1. Ti3MoZn2 (#65): optB88-vdW density of states N(E) averaged over approximately EF ± 0.4 eV 0.892 states/eV per atom
2. L10 NbIr, Cd_Ir defect, 1 in 16: hybrid DFT (HSE06) density of states N(E) averaged over approximately EF ± 0.4 eV 0.589 states/eV per atom
3. SrCuGa6 (P4/mmm): hybrid DFT (HSE06) density of states N(E) averaged over approximately EF ± 0.4 eV 0.211 states/eV per atom
4. ordered Hf0.25Zr0.75Sb0.5As0.5 (#156), neutral v_Zr defect (site 2 of 3), 32-atom cell: DFT (r2SCAN) density of states N(E) averaged over approximately EF ± 0.4 eV 0.427 states/eV per atom
5. La2ZrRh4Sb3 (P-4m2): WC density of states N(E) averaged over approximately EF ± 0.4 eV 0.745 states/eV per atom
6. Hf3FeN (Cmcm), Al substituting for Fe, 1 in 6: hybrid DFT (HSE06) density of states N(E) averaged over approximately EF ± 0.4 eV 0.376 states/eV per atom
7. Sr2Pd5P2 (#123), neutral v_Sr defect (12-fold site), 36-atom cell: DFT (PBEsol) density of states N(E) averaged over approximately EF ± 0.4 eV 0.465 states/eV per atom
8. zeta-Cu10Sn3 (#176): r2SCAN+rVV10+SOC density of states N(E) averaged over approximately EF ± 0.4 eV 0.212 states/eV per atom
9. SrMnP (P4/nmm), Fe substituting for Mn, 1 in 8: r2SCAN+rVV10 (remark: doubtful: the cells may be in different spin or electronic states, so their differences needn't come from the stated change) density of states N(E) averaged over approximately EF ± 0.4 eV 0.493 states/eV per atom, spin polarization near EF -48.59 %, cell spin magnetic moment 29.74 Bohr magnetons, maximum local spin moment 3.944 Bohr magnetons
10. TaV3Te8 (#187): r2SCAN+D3(BJ) density of states N(E) averaged over approximately EF ± 0.4 eV 0.426 states/eV per atom, spin polarization near EF 40.28 %, maximum local spin moment 1.413 Bohr magnetons
11. MoReSn2S8 (P1), Sb substituting for Sn (site 1 of 2), 1 in 6: HISS density of states N(E) averaged over approximately EF ± 0.4 eV 0.177 states/eV per atom
12. PdTl2 (#140), Cd_Pd defect, 1 in 8: DFT-LDA density of states N(E) averaged over approximately EF ± 0.4 eV 0.441 states/eV per atom
13. A15 V3Ge (#223), La_V defect, 1 in 24: DFT (r2SCAN) density of states N(E) averaged over approximately EF ± 0.4 eV 1.030 states/eV per atom
14. Zr8C3N2 (C2/m), neutral O interstitial, 26-atom cell: DFT (r2SCAN) density of states N(E) averaged over approximately EF ± 0.4 eV 0.354 states/eV per atom
15. ordered In1.5Ga0.5S2Te (#8), neutral Te_S defect (site 2 of 4), 30-atom cell: DFT (PBEsol) density of states N(E) averaged over approximately EF ± 0.4 eV 0.094 states/eV per atom
16. NbMoS2Se2 (P-6m2), In substituting for Mo, 1 in 4: GFN1-xTB (tight binding) (remark: doubtful: it relaxed to a cell whose proportions differ from the given one's by over 8%) density of states N(E) averaged over approximately EF ± 0.4 eV 0.867 states/eV per atom
17. YbGa2Al2 (#139), neutral v_Ga defect, 25-atom cell: hybrid DFT (HSE06) density of states N(E) averaged over approximately EF ± 0.4 eV 0.235 states/eV per atom
18. Ca2MnNi4As3 (#115), neutral H_i defect, 30-atom cell: DFT (PBEsol) (remark: not the ground state) density of states N(E) averaged over approximately EF ± 0.4 eV 0.650 states/eV per atom, spin polarization near EF 4.79 %, cell spin magnetic moment 10.48 Bohr magnetons, maximum local spin moment 3.330 Bohr magnetons
19. NbRuPt2 (#123), neutral Nb_Ru defect, 32-atom cell: DFT (PBEsol) density of states N(E) averaged over approximately EF ± 0.4 eV 0.621 states/eV per atom
20. ordered Ba2C2Br0.5Cl0.5 (#5): hybrid DFT (HSE06) (remark: doubtful: the average over energy may be far from the value at the Fermi level itself, and can even change the other way) density of states N(E) averaged over approximately EF ± 0.4 eV 0.323 states/eV per atom
21. TaNi2S3 (P21/m): r2SCAN+D3(BJ) density of states N(E) averaged over approximately EF ± 0.4 eV 0.580 states/eV per atom
22. Sr2RuPt3Ge4 (P-4m2), neutral Sr-on-Pt antisite (5-fold site), 30-atom cell: DFT (PBEsol) density of states N(E) averaged over approximately EF ± 0.4 eV 0.407 states/eV per atom
23. Ti2V11 (#166), neutral Va_V defect (16-fold site), 52-atom cell: DFT-LDA density of states N(E) averaged over approximately EF ± 0.4 eV 1.385 states/eV per atom
24. SrPtPd2As (C2/m), Mg substituting for Sr, 1 in 6: DFT (PBEsol) density of states N(E) averaged over approximately EF ± 0.4 eV 0.444 states/eV per atom
25. Sc3VRu4 (#123), Ta_Sc defect (14-fold site), 1 in 12: DFT (PBEsol) density of states N(E) averaged over approximately EF ± 0.4 eV 0.553 states/eV per atom
26. Ti2NbPd8 (#12): r2SCAN+D3(BJ)-ATM density of states N(E) averaged over approximately EF ± 0.4 eV 0.543 states/eV per atom
27. BaSrPtGe (R3m): r2SCAN+SOC density of states N(E) averaged over approximately EF ± 0.4 eV 0.738 states/eV per atom
28. L21 NbCo2Al, Mg_Co defect, 25% Mg: vdW-DF-cx density of states N(E) averaged over approximately EF ± 0.4 eV 0.679 states/eV per atom, spin polarization near EF -16.29 %, cell spin magnetic moment 1.634 Bohr magnetons, maximum local spin moment 0.930 Bohr magnetons
29. V3Fe4Ga (#47): DFT-LDA (remark: doubtful: the run may have ended in a false, metastable or unconverged electronic or spin state) density of states N(E) averaged over approximately EF ± 0.4 eV 1.632 states/eV per atom, maximum local spin moment 0.000 Bohr magnetons
30. ordered Y3RhAl0.5In2.5Ge2 (#38): hybrid DFT (HSE06) density of states N(E) averaged over approximately EF ± 0.4 eV 0.260 states/eV per atom
31. Fe2PdNi9 (P4/mmm), Au substituting for Ni (site 3 of 4), 1 in 36: DFT (PBEsol) density of states N(E) averaged over approximately EF ± 0.4 eV 1.036 states/eV per atom, spin polarization near EF -54.39 %, cell spin magnetic moment 45.71 Bohr magnetons, maximum local spin moment 2.862 Bohr magnetons
32. indium bismuthide (InBi) (#129), Si_Bi defect, 25% Si: AM05 density of states N(E) averaged over approximately EF ± 0.4 eV 0.471 states/eV per atom